DFT results

Compound  Space group  System  Theory  Result
Pb2Sn2Se2STe  Cm  -  DD-r²SCANH  calculated lowest direct band-gap energy E$_{dir}$ 0.562 eV
LiAgPb2I6  R3  at 4 GPa  r²SCAN  relative volume variation -12.87 %
Ge$_{2}$NiF$_{6}$  P$\bar{3}$, no. 147  -  r²SCAN+rVV10  effective mass of electrons 2.46 mₑ
Bi$_{2}$O$_{2}$S  P$\bar{3}$m1, no. 164  (0001)-plane biaxial strain: +2%  r²SCAN  calculated VBM–CBM gap 1.87 eV